DFT results

| Compound | Symmetry | System | Theory | Remark | Surface energy [J/m²] |
|---|---|---|---|---|---|
| Cu2SiS3 | Fdd2 | (010) surface, 11.0 Å film | DFT-PBEsol | - | 0.5 |
| HfGeO4 | P21212 | (001) surface, 11.0 Å film | DFT (LDA) | doubtful: it includes the strain energy of another functional's geometry | 3.4 |
| RhAu3Cu4 | C2/m | (100) surface, 4.0 Å film | N12 | doubtful: it includes the strain energy of another functional's geometry | 1.5 |
| Fe1 Hf1 Ni1 Si2(100) | I4̄m2 | 5.5 Å film | HISS | doubtful: it includes the strain energy of another functional's geometry | 1.9 |
| Sc2GaAlN4 | C2/m | (010) surface, 6.1 Å film | HISS | doubtful: it includes the strain energy of another functional's geometry | 2.5 |
| Cu1 In3(110) | P2₁/m | 3.5 Å film | DFT (LDA) | doubtful: it includes the strain energy of another functional's geometry | 0.8 |
| Au1 Sn1(100) | Pnma | 8.7 Å film | DFT-HSE06 | doubtful: it includes the strain energy of another functional's geometry | 0.6 |
| In2 Mg2 Sr1 Zn2(112̄0) | R3̄m | 6.9 Å film | r2SCAN+D3(BJ)+SOC | doubtful: it includes the strain energy of another functional's geometry | 0.9 |
| kotulskite (palladium monotelluride) | - | (112̄0) slab, 10.4 Å film | PET-OMAD-S (machine-learned potential) | - | 0.6 |
| Ge1 La1 O1 Rh1(100) | P4/nmm | 8.2 Å film | WC | doubtful: it includes the strain energy of another functional's geometry | 1.4 |
| Cr1 Ga2 Sb2(010) | Ibam | 5.8 Å film | DFT-PBEsol | - | 0.4 |
| Au1 Ir1 Ti1(100) | C2/m | 4.4 Å film | DFT-HSE06 | doubtful: it includes the strain energy of another functional's geometry | 1.8 |
| MgNi2Al | Fm-3m | (110) surface, 4.1 Å film | DFT-r2SCAN | - | 1.4 |
| Pd2 Sn1 U2(100) | P4/mbm | 7.4 Å film | DFT-r2SCAN | doubtful: it includes the strain energy of another functional's geometry | 1.4 |
| Cd1 Mg1 S2(010) | Pmc2₁ | 14.1 Å film | PET-OMat-S (machine-learned potential) | - | 0.4 |
| Ag1 Y3 Zn2(110) | P4/mmm | 10.0 Å film | rMS-RPBEl | doubtful: it includes the strain energy of another functional's geometry | 1.1 |
| alpha-CV₂(001) | - | 10.0 Å film | DFT-PBEsol | - | 3.5 |
| Ni1 P1 S1(010) | P2₁/c | 10.9 Å film | DFT-PBEsol | - | 0.6 |
| double perovskite La₂ZnRhO₆(010) | - | 11.3 Å film | DFT-r2SCAN | - | 1.3 |
| Ge1 Ru5 Sc6(001) | Immm | 20.2 Å film | optB88-vdW | doubtful: it includes the strain energy of another functional's geometry | 2.3 |
| Rh1 Sn4(101) | P4/nbm | 8.5 Å film | DFT (LDA) | doubtful: it includes the strain energy of another functional's geometry | 0.8 |
| N4 Sc4 Ti1(100) | I4/m | 13.9 Å film | HISS | doubtful: it includes the strain energy of another functional's geometry | 2.0 |
| Ca1 Ni1 Rh1 Si2(100) | I4̄m2 | 5.9 Å film | MS-B86bl | doubtful: it includes the strain energy of another functional's geometry | 1.5 |
| In3 Mg4(0001) | P6₃/m | 13.2 Å film | DFT-HSE06 | doubtful: it includes the strain energy of another functional's geometry | 0.4 |
| Ag1 Zn4(110) | I4/m | 13.0 Å film | SCAN+rVV10 | doubtful: it includes the strain energy of another functional's geometry | 1.3 |
| Co1 Fe5 Pt4(110) | Pmmm | 4.3 Å film | PET-OMat-S (machine-learned potential) | - | 1.7 |
| TiMoN2 | P-3m1 | (10-10) surface, 4.9 Å film | DFT (LDA) | doubtful: it includes the strain energy of another functional's geometry | 2.3 |
| Ti3Pd4 | I4/mmm | (001) surface, 10.2 Å film | PET-OMAD-S (machine-learned potential) | - | 2.3 |
| Ge2 Ti2 W1(100) | P4/mbm | 13.2 Å film | DFT-r2SCAN | - | 2.3 |
| In2Al3P2As3 | C2 | (100) surface, 9.1 Å film | HISS | doubtful: it includes the strain energy of another functional's geometry | 1.2 |
| Ga3 Rh2 Ru1(101̄0) | P3̄m1 | 3.7 Å film | DFT-r2SCAN | - | 2.1 |
| PdNi4Cu4 | I4/mmm | (110) surface, 10.7 Å film | r2SCAN+rVV10 | - | 2.6 |